Simulation summary

HSE06 hybrid DFT run on O interstitial near the amorphous Al₂O₃/amorphous In₃GaZn₂O₈ interface, site 6.2 Å deep on the a-In₃GaZn₂O₈ side of interface 2, coordination 1 In + 2 O for q = +2, 2 In + 1 Zn for q = -2 (remark: one site in one model; a metastable level; this method missed its lab check; includes rebonding) finished: vertical level above valence band of amorphous In3GaZn2O8 (charge +1 to 0) = 2.45 eV, relaxation energy after the vertical transition (charge +1 to 0) = 1.41 eV, vertical level above valence band of amorphous In3GaZn2O8 (charge 0 to +1) = -0.10 eV, relaxation energy after the vertical transition (charge 0 to +1) = 1.13 eV, mass-weighted displacement ΔQ between the charge states (+1/0) = 7.7 amu^½ Å